1. cesium tetrafluoroantimonate in No. 5, (100) face, 15.1 Å film: HSE06 hybrid DFT conduction band minimum below the vacuum level 1.86 eV
2. ordered WSe$_{0.5}$Te$_{1.5}$, freestanding sheet: TM (remark: doubtful) conduction band minimum below the vacuum level 3.84 eV
3. GaAl$_{2}$P$_{3}$ in No. 36, (010) face, 10.0 Å film: HISS+SOC conduction band minimum below the vacuum level 3.45 eV
4. BaSbAsO$_{6}$ in No. 149, (11$\bar{2}$0) face, 10.3 Å film: BEEF-vdW conduction band minimum below the vacuum level 4.64 eV
5. Ge$_{2}$PtSe$_{2}$Te$_{2}$, freestanding sheet: vdW-DF3-opt1 conduction band minimum below the vacuum level 4.96 eV
6. ScAgSe$_{2}$ in No. 19, (010) face, 9.8 Å film: HISS conduction band minimum below the vacuum level 3.84 eV
7. MgZn$_{5}$Se$_{4}$Te$_{2}$ in No. 157, (10$\bar{1}$0) face, 18.5 Å film: TM conduction band minimum below the vacuum level 3.70 eV
8. cesium dibromoiodate(I) in No. 166, (10$\bar{1}$0) face, 3.7 Å film: HSE12 (remark: doubtful: a label or description may not fit the structure that was computed) conduction band minimum below the vacuum level 3.38 eV